Crystal, Space group, System, Functional, Remark, Result, experimental value
W-Mo compound WMo₆, R3̄m, (112̄0) facet, r2SCAN+D4, -, surface energy 3.36 J/m², -
CeThO₄ (cerium thorium oxide), P4/mmm, temperature: 300, "Boltzmann equation in PET-OMat, on a structure that the potential relaxed and DFT didn't", -, "mean lattice thermal conductivity at 300 K by the Boltzmann equation in a learned potential 8.15 W/(m K); lattice thermal conductivity in its best direction at 300 K by the Boltzmann equation in a learned potential 8.62 W/(m K); lattice thermal conductivity in its worst direction at 300 K by the Boltzmann equation in a learned potential 7.22 W/(m K); ratio of the best direction's lattice thermal conductivity to the worst's at 300 K by the Boltzmann equation in a learned potential 1.19; mean lattice thermal conductivity with one isotope of each element at 300 K by the Boltzmann equation in a learned potential 8.16 W/(m K); mean width of the phonons, as a share of their frequency, at 300 K by the Boltzmann equation in a learned potential 3.10 %", -
Ga₃Al₉O₁₇ (gallium aluminum oxide), Cm, temperature: 300, "Boltzmann equation in PET-MAD, on a structure that the potential relaxed and DFT didn't", -, "mean lattice thermal conductivity at 300 K by the Boltzmann equation in a learned potential 3.58 W/(m K); lattice thermal conductivity in its best direction at 300 K by the Boltzmann equation in a learned potential 4.85 W/(m K); lattice thermal conductivity in its worst direction at 300 K by the Boltzmann equation in a learned potential 1.51 W/(m K); ratio of the best direction's lattice thermal conductivity to the worst's at 300 K by the Boltzmann equation in a learned potential 3.22; mean lattice thermal conductivity with one isotope of each element at 300 K by the Boltzmann equation in a learned potential 3.59 W/(m K); mean width of the phonons, as a share of their frequency, at 300 K by the Boltzmann equation in a learned potential 2.32 %", -
La₆(B₃O₉)(BO₃)₃, Pm, temperature: 300, HSE06, -, lattice thermal conductivity in its best direction at 300 K by the Boltzmann equation in HSE06 1.73 W/(m K); mean lattice thermal conductivity with one isotope of each element at 300 K by the Boltzmann equation in HSE06 1.57 W/(m K); share of the heat-carrying phonons' scattering that is by four-phonon collisions at 300 K by the Boltzmann equation in HSE06 19.0 %; free path beyond which half of the heat is carried at 300 K by the Boltzmann equation in HSE06 20.1 nm; lattice thermal conductivity along a at 300 K by the Boltzmann equation in HSE06 1.42 W/(m K); lattice thermal conductivity along b at 300 K by the Boltzmann equation in HSE06 1.73 W/(m K), -
CaGa₂Si₂As₂, R3̄m, (011̄5) facet, r2SCAN, -, work function 4.05 eV, -
AgGaSnSiP₄, I4̄, -, HSE06, -, computed least direct gap 1.33 eV; computed band gap with spin-orbit coupling 1.25 eV, -
TcAlSi (technetium aluminum silicide), P4/nmm, "temperature: 300, grain: 20", r2SCAN, -, lattice thermal conductivity along c at 300 K by the Boltzmann equation in r2SCAN 20.84 W/(m K), -
Rh₃Bi₂S₂ (rhodium bismuth sulfide), R3̄m, -, r2SCAN, the magnetic order is undecided, largest atomic moment 0.21 μB; magnetisation 0.00 T; size of the spin polarisation at Fermi level 0.00 %; lead of parallel spins over the best other order -1 meV per magnetic atom, -
ordered Hf₂In₀.₅Ga₀.₅C, R3m, -, r2SCAN, -, shear modulus 90 GPa; Young's modulus 223 GPa, -
ScSbTe3, Fddd, -, r2SCAN+rVV10, -, volume 32.8 Å³ per atom, -
Ba₄Pd₂Ge (barium palladium germanide), I4̄2d, (001) facet, r2SCAN, may be polar, surface energy 0.49 J/m², -
TlInSeS, R3m, -, r2SCAN, -, volume 25.7 Å³ per atom, -
NiSi₃P₄, I4̄2m, -, r2SCAN, -, density 3.20 g/cm³; energy above competing phases -14 meV/atom; cohesive energy 4.32 eV/atom, -
HfSi₂O₃N₂, Cm, -, HSE06, -, computed least direct gap 5.55 eV; computed band gap with spin-orbit coupling 5.47 eV, -
baddeleyite-type TiO₂, -, (111) facet, r2SCAN, -, surface energy 1.11 J/m², "TiO2 (rutile, P42/mnm): mean surface energy 2.2 J/m² (anhydrous surface)"
YPt₃B (yttrium platinum boride), P4mm, -, r2SCAN, -, resistivity at 300 K of a square wire 8 nm wide in r2SCAN 29.8 μΩ cm, -
LaBe₂B₃O₈, Cc, -, r2SCAN+rVV10, -, density 4.63 g/cm³; energy above competing phases 65 meV/atom; cohesive energy 6.81 eV/atom, -
BeWSiO₆, P312, -, r2SCAN, -, net magnetic moment 0.00 μB per atom, -
Mn-Fe-Ru-Ga compound MnFeRu₂Ga₂, P3̄m1, -, r2SCAN, -, formation energy -0.24 eV per atom, -
ScZr₂N₃ (scandium zirconium nitride), P3̄m1, spin-orbit: if heavy, r2SCAN, -, "phonon-limited resistivity at 300 K along the best direction in r2SCAN, with any correction for spin-orbit coupling 15.54 μΩ cm; ratio of the highest to the lowest resistivity by direction in r2SCAN, with any correction for spin-orbit coupling 1.37; phonon-limited resistivity at 77 K by Ziman's formula in r2SCAN, with any correction for spin-orbit coupling 1.28 μΩ cm; rise of the phonon-limited resistivity with temperature at 300 K in r2SCAN, with any correction for spin-orbit coupling 0.446 % per K; Drude lifetime of the electrons at 300 K in r2SCAN, with any correction for spin-orbit coupling 6.6 fs; plasma energy in r2SCAN, with any correction for spin-orbit coupling 6.61 eV", -
LiUCo2B8, Pmc21, -, r2SCAN, -, formation energy -0.33 eV per atom, -
Al₂CS, I4̄2d, (110) facet, r2SCAN, -, surface energy 1.63 J/m², -
Ti₂BN, Cmcm, -, r2SCAN, -, formation energy -1.45 eV per atom, -
CaSc₃O₂N₂, Cmmm, -, r2SCAN, -, shear modulus 136 GPa; Young's modulus 327 GPa, -
Ta-Ni-Ga compound TaNiGa, F4̄3m, -, r2SCAN, -, volume 15.4 Å³ per atom, -
TmGaAl, P-6m2, -, anisotropic Eliashberg theory in r2SCAN, -, superconducting temperature by anisotropic Eliashberg theory in r2SCAN 0.4 K, -
RuIrSi (ruthenium iridium silicide), Pnma, -, r2SCAN, -, reflectance at 58.4 nm by TDDFT 28.9 %; reflectance at 30.4 nm by TDDFT 1.72 %; depth of absorption at 58.4 nm by TDDFT 5.5 nm; depth of absorption at 30.4 nm by TDDFT 15.9 nm, -
CaCoN (calcium cobalt nitride), P4₂/mmc, -, r2SCAN, -, density 4.20 g/cm³; energy above competing phases -21 meV/atom; cohesive energy 4.58 eV/atom, -
La₂MoO₆ (lanthanum molybdenum oxide), I4₁/acd, -, "MPB, on r2SCAN with the gap of HSE06", -, shortest wavelength at which a waveguide's dispersion is anomalous 633 nm, -
ZnBeTe2, P-4m2, -, r2SCAN+rVV10, -, net magnetic moment 0.00 μB per atom, -
ordered BeSn₀.₅Ge₀.₅P₂, I4̄, temperature: 300, Boltzmann equation in r2SCAN, -, "mean lattice thermal conductivity in r2SCAN at 300 K 39.6 W/(m K); lattice thermal conductivity in its worst direction at 300 K by the Boltzmann equation in r2SCAN 35.73 W/(m K); ratio of the best direction's lattice thermal conductivity to the worst's at 300 K by the Boltzmann equation in r2SCAN 1.16; mean width of the phonons, as a share of their frequency, at 300 K by the Boltzmann equation in r2SCAN 0.26 %; share of the lattice thermal conductivity that is tunnelling between modes at 300 K by the Boltzmann equation in r2SCAN 0.15 %", -
GeF2, P212121, (013) surface, r2SCAN+D4, perhaps lowered by a distortion, surface energy 0.24 J/m², -